Simulation summary

compound; case; method; remark; QCC C_Q for In-115 [MHz]
amorphous InGaZnO4; "In atom (bonded to 4 O; to 5 O without the defect; 2.67 Å from the defect) at an O vacancy (charge +2; the missing O was bonded to 2 In and 2 Ga; nearest metals Ga at 2.2 Å, In at 2.3 Å, Ga at 2.3 Å, In at 2.7 Å and Zn at 3.0 Å)"; HSE06 on r2SCAN geometries; "such values missed their lab check, which had only other elements; a learned potential made the glass; includes a lasting rearrangement of the glass"; 195